## WPt3 (space group Pmmn)
r2SCAN results
ΔEf: -0.29 eV/atom

## WMo3P6As2 (space group #8)
r2SCAN+rVV10 results
remark: doubtful: it includes the strain energy of another functional's geometry
ΔEf: -0.46 eV/atom